Compound, System, Theory, Remark, Mean electrostatic potential at layer 2's atoms minus layer 1's (from the bottom) [mV], Mean electrostatic potential at layer 3's atoms minus layer 2's (from the bottom) [mV], Mean electrostatic potential at layer 4's atoms minus layer 3's (from the bottom) [mV], Mean electrostatic potential at layer 5's atoms minus layer 4's (from the bottom) [mV]
5-layer stack of InSe in AbbA BccB CaaC AbbA CaaC stacking, "bottom-up stacking notation, uppercase anions", HSE06 on r2SCAN+rVV10 geometries, not checked against measurements, 14.4, 1.7, -0.7, -13.6
"MoSe2, 5 layers, stacked AbA BcB CaC BcB CaC", "bottom-up stacking notation, uppercase anions", optB86b-vdW, not checked against measurements, -42.1, -49.8, 47.5, -58.0
5-layer stack of H-MoTe2 in AbA BcB AbA CaC AbA stacking, "bottom-up stacking notation, uppercase anions", rev-vdW-DF2, not checked against measurements, -43.0, 54.0, 55.5, -62.7